optB88-vdW run on tetragonal IrRuLaAsSi in P4mm, periodic 1/1 multilayer finished: density of states within about 0.4 eV of the Fermi level = 0.478 states/eV per atom
MS-PBEl run on monoclinic In4TeS in Cm, periodic 1/1 multilayer finished: density of states within about 0.4 eV of the Fermi level = 0.299 states/eV per atom
optB88-vdW run on tetragonal IrCoZr4 in I422 finished: density of states within about 0.4 eV of the Fermi level = 1.149 states/eV per atom
PBEsol run on orthorhombic Au2TiSc in Pmm2, periodic 1/1 multilayer finished: density of states within about 0.4 eV of the Fermi level = 1.051 states/eV per atom, spin polarisation near the Fermi level = 13.37 %, shear modulus (Hill average) = 32.86 GPa, Young's modulus (Hill average) = 90.82 GPa, highest zone-centre vibration of the computed cell = 227.9 cm⁻¹, largest spin moment on one atom = 0.417 μB
r2SCAN+rVV10 run on trigonal VZrTe4 in P-3m1, periodic 2/2 multilayer finished: density of states within about 0.4 eV of the Fermi level = 0.564 states/eV per atom, spin polarisation near the Fermi level = 54.36 %, largest spin moment on one atom = 1.722 μB
WC run on Ti2MoCu in P4/mmm finished: density of states within about 0.4 eV of the Fermi level = 0.992 states/eV per atom
HSE06 run on tetragonal ZnPbSbF in P4/nmm finished: density of states within about 0.4 eV of the Fermi level = 0.105 states/eV per atom
PBEsol run on Sc4As2BiSb in R-3m, 2 + 2 superlattice finished: density of states within about 0.4 eV of the Fermi level = 0.275 states/eV per atom
PBEsol run on monoclinic Co8RhIr in P21/m, periodic 2/2 multilayer finished: density of states within about 0.4 eV of the Fermi level = 1.365 states/eV per atom, spin polarisation near the Fermi level = -30.29 %, largest spin moment on one atom = 1.672 μB
PBEsol run on rhombohedral CuPtBa2 in R3m finished: density of states within about 0.4 eV of the Fermi level = 0.735 states/eV per atom
LDA run on LiMgYAg in F-43m, 1 + 1 superlattice finished: density of states within about 0.4 eV of the Fermi level = 0.842 states/eV per atom
r2SCAN run on SrRhO in P42/mmc finished: density of states within about 0.4 eV of the Fermi level = 0.667 states/eV per atom
PBEsol run on tetragonal ZnRuY2B in P4/mmm finished: density of states within about 0.4 eV of the Fermi level = 0.560 states/eV per atom, highest zone-centre vibration of the computed cell = 758.7 cm⁻¹
OFR2 run on orthorhombic RuNb3 in Cmcm finished: density of states within about 0.4 eV of the Fermi level = 0.637 states/eV per atom
r2SCAN+rVV10 run on LaFeGe in P4/nmm finished: density of states within about 0.4 eV of the Fermi level = 0.824 states/eV per atom
r2SCAN+SOC run on La2Au2AlInGa4 in Pmm2, 2 + 2 superlattice finished: density of states within about 0.4 eV of the Fermi level = 0.277 states/eV per atom